DFT results

a free-standing (011) film of 8 cation layers cut from polar orthorhombic (Pca21) HfO2, polar axis c, with 3 × (O added as a peroxide) on each face per 37 Å² cell by r2SCAN+rVV10 (remark: not checked against measurements) => average nearest-neighbour bond length in cation plane 1 starting from the polarisation's positive face 2.128 Å, average nearest-neighbour bond length in cation plane 2 starting from the polarisation's positive face 2.122 Å, average nearest-neighbour bond length in cation plane 3 starting from the polarisation's positive face 2.115 Å, average nearest-neighbour bond length in cation plane 4 starting from the polarisation's positive face 2.117 Å, average nearest-neighbour bond length in cation plane 5 starting from the polarisation's positive face 2.115 Å, average nearest-neighbour bond length in cation plane 6 starting from the polarisation's positive face 2.114 Å
freestanding ZrO2 membrane with (101) faces and 12 cation layers, derived from the monoclinic P21/c polymorph, adsorbate-free by r2SCAN+rVV10 (remark: not checked against measurements) => bond length averaged over cation layer 1 as counted from each of the two surfaces 2.036 Å, bond length averaged over cation layer 2 as counted from each of the two surfaces 2.125 Å, bond length averaged over cation layer 3 as counted from each of the two surfaces 2.141 Å, bond length averaged over cation layer 4 as counted from each of the two surfaces 2.141 Å, bond length averaged over cation layer 5 as counted from each of the two surfaces 2.141 Å, bond length averaged over cation layer 6 as counted from each of the two surfaces 2.141 Å
a free-standing (112) film of 6 cation layers cut from anatase (I41/amd) TiO2, with 1 × (O replaced by 2 Cl) on each face per 29 Å² cell by r2SCAN+rVV10 (remark: not checked against measurements) => bond length averaged over cation layer 1 as counted from each of the two surfaces 1.989 Å, bond length averaged over cation layer 2 as counted from each of the two surfaces 1.942 Å, bond length averaged over cation layer 3 as counted from each of the two surfaces 1.944 Å
freestanding Hf0.5Zr0.5O2 membrane with (-111) faces and 5 cation layers, derived from the monoclinic P21/c polymorph, alternating Hf and Zr planes, 1 HF adsorbed per 44 Å² cell on each surface by r2SCAN+rVV10 (remark: not checked against measurements; sensitive to the arrangement of H) => mean bond length in cation plane 1 from the higher-E_vac surface 2.129 Å, mean bond length in cation plane 2 from the higher-E_vac surface 2.136 Å, mean bond length in cation plane 3 from the higher-E_vac surface 2.134 Å, mean bond length in cation plane 4 from the higher-E_vac surface 2.136 Å, mean bond length in cation plane 5 from the higher-E_vac surface 2.131 Å
a free-standing (0001) film of 6 cation layers cut from wurtzite (P63mc) AlN, 2×2 cell, with 2 × (F⁻ added on the positive face and H⁺ added on the negative face) per 33 Å² cell by r2SCAN+rVV10 (remark: not checked against measurements) => average nearest-neighbour bond length in cation plane 1 starting from the polarisation's positive face 1.808 Å, average nearest-neighbour bond length in cation plane 2 starting from the polarisation's positive face 1.869 Å, average nearest-neighbour bond length in cation plane 3 starting from the polarisation's positive face 1.869 Å, average nearest-neighbour bond length in cation plane 4 starting from the polarisation's positive face 1.870 Å, average nearest-neighbour bond length in cation plane 5 starting from the polarisation's positive face 1.868 Å, average nearest-neighbour bond length in cation plane 6 starting from the polarisation's positive face 1.858 Å
a free-standing (110) film of 5 cation layers cut from zinc blende (F-43m) ZnO, indexed on a 4.5 × 4.5 × 4.5 Å cell, bare by r2SCAN+rVV10 (remark: not checked against measurements) => bond length averaged over cation layer 1 as counted from each of the two surfaces 1.876 Å, bond length averaged over cation layer 2 as counted from each of the two surfaces 1.968 Å, bond length averaged over cation layer 3 as counted from each of the two surfaces 1.975 Å
a free-standing (100) film of 6 cation layers cut from θ (C2/m) Al2O3, indexed on a 11.8 × 2.9 × 5.6 Å cell, 2×1 cell, with 2 HF taken up on each face per 33 Å² cell by r2SCAN+rVV10 (remark: not checked against measurements) => bond length averaged over cation layer 1 as counted from each of the two surfaces 1.815 Å, bond length averaged over cation layer 2 as counted from each of the two surfaces 1.851 Å, bond length averaged over cation layer 3 as counted from each of the two surfaces 1.850 Å